Calculated properties

1. Ni5CuIn2 [R-3m, rhombohedral]: LDA density of electronic states g(E) within roughly 0.4 eV on either side of the Fermi level 0.835 states/eV per atom
2. YInN [P3m1, trigonal], (4,4) superlattice: mTASK density of electronic states g(E) within roughly 0.4 eV on either side of the Fermi level 0.397 states/eV per atom
3. Hf2Zr2FeCoNi2 [Amm2, orthorhombic], (1,1) superlattice: PBEsol density of electronic states g(E) within roughly 0.4 eV on either side of the Fermi level 0.857 states/eV per atom
4. LaFeGe3 [I4mm]: r²SCAN density of electronic states g(E) within roughly 0.4 eV on either side of the Fermi level 0.476 states/eV per atom
5. TaMnO2F4 [P4/mmm, tetragonal], (2,2) superlattice: PBEsol (remark: not the ground state) density of electronic states g(E) within roughly 0.4 eV on either side of the Fermi level 0.248 states/eV per atom, electron spin polarization in an energy window around EF 66.27 %, highest spin magnetic moment among all atomic sites 3.319 Bohr magnetons
6. AgLaPdPtAl2 [P2/m, monoclinic], (1,1) superlattice: r²SCAN density of electronic states g(E) within roughly 0.4 eV on either side of the Fermi level 0.484 states/eV per atom
7. NiPtAl4 [P4/mmm, tetragonal], (1,1) superlattice: r²SCAN density of electronic states g(E) within roughly 0.4 eV on either side of the Fermi level 0.402 states/eV per atom
8. hcp Ni [P63/mmc]: vdW-DF density of electronic states g(E) within roughly 0.4 eV on either side of the Fermi level 1.648 states/eV per atom, electron spin polarization in an energy window around EF -70.08 %, highest spin magnetic moment among all atomic sites 0.613 Bohr magnetons; vs experiment: Ni (fcc, Fm-3m): ordered moment = 0.6 μB (for Ni, 0 K, neutron diffraction)
9. Hf4CuZnGa2 [R-3m]: MS-PBEl density of electronic states g(E) within roughly 0.4 eV on either side of the Fermi level 0.612 states/eV per atom
10. D022 niobium trialuminide: WC density of electronic states g(E) within roughly 0.4 eV on either side of the Fermi level 0.181 states/eV per atom
11. SnSi2Ge2C [Pc, monoclinic], (2,2) superlattice: PBEsol (remark: doubtful: differences from other cells or methods may come from unequal k-meshes, smearings or other settings) density of electronic states g(E) within roughly 0.4 eV on either side of the Fermi level 0.151 states/eV per atom
12. Zr3Ta3Ir2 [R32, rhombohedral]: HSE06 density of electronic states g(E) within roughly 0.4 eV on either side of the Fermi level 0.555 states/eV per atom
13. Nb2Se3 [P21/m, monoclinic]: TASK density of electronic states g(E) within roughly 0.4 eV on either side of the Fermi level 0.423 states/eV per atom
14. V10PtRh [Pmmm, orthorhombic], (1,1) superlattice: r²SCAN density of electronic states g(E) within roughly 0.4 eV on either side of the Fermi level 0.798 states/eV per atom
15. Ti2Tc2NiPdAl2 [P-4m2], 2 + 2 superlattice: HSE06 (remark: doubtful: the average over energy may be far from the value at the Fermi level itself, and can even change the other way) density of electronic states g(E) within roughly 0.4 eV on either side of the Fermi level 0.103 states/eV per atom
16. BaBiN3 [Pm-3m, cubic]: MN15-L density of electronic states g(E) within roughly 0.4 eV on either side of the Fermi level 0.978 states/eV per atom